Calculated properties

| crystal | symmetry | case | theory | result | experimental value |
|---|---|---|---|---|---|
| YOF (yttrium oxyfluoride) | P2_1/c | - | DFT (r2SCAN) | theoretical density 4.837 g/cm³; mean distance to the closest neighbouring atom 2.251 angstrom; unit-cell edge length a 5.607 angstrom; lattice constant b 5.501 angstrom; lattice constant c 5.596 angstrom; conventional unit cell angle β 99.71 deg | YOF (phase not stated): density = 5.18 g/cm³ |
| Ca3 O4 Zn1 | Cmmm | - | DFT (r2SCAN) | theoretical density 4.043 g/cm³; mean distance to the closest neighbouring atom 2.313 angstrom; unit-cell edge length a 6.578 angstrom; lattice constant b 9.407 angstrom; lattice constant c 3.314 angstrom; average distance from the Ca site to its 6 nearest neighbors 2.358 angstrom | - |
| Br1 Cl5 N2 Y4 | Cm | - | DFT (r2SCAN) | theoretical density 3.789 g/cm³; mean distance to the closest neighbouring atom 2.518 angstrom; unit-cell edge length a 15.85 angstrom; lattice constant b 3.842 angstrom; lattice constant c 10.67 angstrom; conventional unit cell angle β 120.1 deg | - |
| Ti4C2AsP | P-6m2 | - | DFT (r2SCAN) | theoretical density 5.157 g/cm³; mean distance to the closest neighbouring atom 2.269 angstrom; unit-cell edge length a 3.200 angstrom; lattice constant c 11.66 angstrom; average distance from the As site to its 12 nearest neighbors 2.907 angstrom | - |
| C | Fd-3m | +1.2% biaxial strain in the (110) plane | DFT (r2SCAN) | theoretical density 3.448 g/cm³; mean distance to the closest neighbouring atom 1.548 angstrom; shortest C–neighbor distance in the first coordination shell 1.548 angstrom; longest C bond length in the first coordination shell 1.561 angstrom; strain along the (110) plane normal -0.137 % | unstrained C (diamond, Fd-3m): density = 3515 kg/m³ (CVD diamond) |
| ordered Cd0.25Zn0.75Se | P-43m | - | DFT (r2SCAN) | theoretical density 5.361 g/cm³; mean distance to the closest neighbouring atom 2.487 angstrom; unit-cell edge length a 5.783 angstrom; average distance from the Cd site to its 4 nearest neighbors 2.621 angstrom | - |
| Ba1 Ca2 Te3 | P-3m1 | - | DFT (r2SCAN) | theoretical density 4.593 g/cm³; mean distance to the closest neighbouring atom 3.270 angstrom; unit-cell edge length a 4.670 angstrom; lattice constant c 11.49 angstrom; average distance from the Ba site to its 6 nearest neighbors 3.463 angstrom | - |
| Ga1 I4 Li2 Na1 | I4/mmm | - | DFT (r2SCAN) | theoretical density 4.036 g/cm³; mean distance to the closest neighbouring atom 3.145 angstrom; unit-cell edge length a 6.317 angstrom; lattice constant c 12.67 angstrom; mean interatomic distance between sodium and its 6 nearest neighbouring atoms 3.146 angstrom; mean interatomic distance between lithium and its 6 nearest neighbouring atoms 3.161 angstrom | - |
| Cs3 F6 Zn1 | P-1 | - | DFT (PBEsol) | theoretical density 4.758 g/cm³; mean distance to the closest neighbouring atom 2.254 angstrom; unit-cell edge length a 6.477 angstrom; lattice constant b 6.485 angstrom; lattice constant c 6.618 angstrom; average distance from the Cs site to its 6 nearest neighbors 2.994 angstrom | - |
| ordered In0.2Ga0.8N | Imm2 | - | DFT (r2SCAN) | theoretical density 6.350 g/cm³; mean distance to the closest neighbouring atom 1.963 angstrom; unit-cell edge length a 3.240 angstrom; lattice constant b 16.29 angstrom; lattice constant c 4.594 angstrom; average distance from the N site to its 4 nearest neighbors 1.993 angstrom | - |
| RbAgBr2 | R-3m | - | DFT (r2SCAN) | theoretical density 4.687 g/cm³; mean distance to the closest neighbouring atom 3.060 angstrom; unit-cell edge length a 4.439 angstrom; lattice constant c 21.99 angstrom; average distance from the Ag site to its 6 nearest neighbors 2.955 angstrom | - |
| B1 Be2 F2 O3 Rb1 | R32 | - | DFT (PBEsol) | theoretical density 2.940 g/cm³; mean distance to the closest neighbouring atom 1.609 angstrom; unit-cell edge length a 4.448 angstrom; lattice constant c 19.81 angstrom; average distance from the Rb site to its 6 nearest neighbors 2.835 angstrom | a = 4.434, c = 19.758 Å (R32, single crystal, X-ray diffraction) |
| Cd4Al | Immm | - | DFT (r2SCAN) | theoretical density 7.588 g/cm³; unit-cell edge length a 2.972 angstrom; lattice constant b 4.296 angstrom; lattice constant c 16.34 angstrom; average distance from the Cd site to its 12 nearest neighbors 3.104 angstrom | - |
| Al1 Cu1 Ni1 Zr1 | F-43m | +0.75% biaxial strain in the (001) plane | DFT (r2SCAN) | theoretical density 6.862 g/cm³; mean distance to the closest neighbouring atom 2.664 angstrom; shortest Cu–neighbor distance in the first coordination shell 2.664 angstrom; longest Cu bond length in the first coordination shell 2.664 angstrom; strain along the (001) plane normal -0.906 % | - |
| Pb1 S2 Sn1 | P4/mmm | - | DFT (r2SCAN) | theoretical density 6.312 g/cm³; mean distance to the closest neighbouring atom 2.949 angstrom; unit-cell edge length a 4.171 angstrom; lattice constant c 5.899 angstrom; average distance from the Pb site to its 6 nearest neighbors 2.949 angstrom | Pb1 S2 Sn1 (teallite, GeS type, Pnma): density = 6.501 g/cm³ (298 K, X-ray diffraction) |
| Ca1 H6 Pd1 | R-3m | - | hybrid DFT (HSE06) | theoretical density 3.425 g/cm³; mean distance to the closest neighbouring atom 1.729 angstrom; unit-cell edge length a 4.621 angstrom; lattice constant c 12.00 angstrom; average distance from the Ca site to its 12 nearest neighbors 2.556 angstrom | - |